Calculated properties

CuAu-ordered GaAlN₂ (P4̄m2), temperature: 300; DFT-r2SCAN; lattice thermal conductivity in its best direction at 300 K by the Boltzmann equation in r2SCAN: 158.53 W/(m K); mean lattice thermal conductivity with one isotope of each element at 300 K by the Boltzmann equation in r2SCAN: 154.82 W/(m K); share of the heat-carrying phonons' scattering that is by four-phonon collisions at 300 K by the Boltzmann equation in r2SCAN: 2.1 %; free path beyond which half of the heat is carried at 300 K by the Boltzmann equation in r2SCAN: 325.9 nm; lattice thermal conductivity along a at 300 K by the Boltzmann equation in r2SCAN: 158.53 W/(m K); lattice thermal conductivity along b at 300 K by the Boltzmann equation in r2SCAN: 158.53 W/(m K)
Ti₄ZnSi₂B₄ (Cmmm); DFT-r2SCAN; volume: 11.3 Å³/atom